{"formula": "chalcopyrite magnesium silicon phosphide", "sg": "I-42d, #122", "xc": "r²SCAN", "compliances at 0 K (S11 + S12) [1/TPa]": 11.9, "compliances at 0 K (S13) [1/TPa]": -8.83, "compliances at 0 K (S33) [1/TPa]": 24.6}
{"formula": "aluminum iodate (Al(IO3)3)", "sg": "P6_3, #173", "xc": "r²SCAN", "mean phonon frequency (Al) [cm-1]": 392, "mean phonon frequency (I) [cm-1]": 197, "mean phonon frequency (O) [cm-1]": 437}
{"formula": "barium terbium palladium oxide BaTb2PdO5", "sg": "P4/mbm, #127", "case": "at 300 K", "xc": "r²SCAN", "frequency below which heat is carried in 100 nm grains (50%) [cm-1]": 83, "frequency below which heat is carried in 100 nm grains (90%) [cm-1]": 328}
{"formula": "SrBiCuSe3", "sg": "P21/m", "case": "holes", "xc": "r2SCAN with spin–orbit coupling", "remark": "The undoped crystal's own electrons and holes change the coefficient by 10 μV/K or more up to 10¹⁸ per cm³ at 300 K, up to 10¹⁹ at 600 K and up to 10²⁰ at 900 K, and the second set's often at heavier doping and lower temperature too. Those values, of which some even have their sign reversed, hang on the gap, and on giving electrons and holes the same relaxation time. r2SCAN usually makes a gap too narrow. HSE06 gives these bands a gap of 0.93 eV", "highest power factor over relaxation time (300 K) [×10¹⁰ W/(m K² s)]": 13, "highest power factor over relaxation time (600 K) [×10¹⁰ W/(m K² s)]": 15, "highest power factor over relaxation time (900 K) [×10¹⁰ W/(m K² s)]": 15}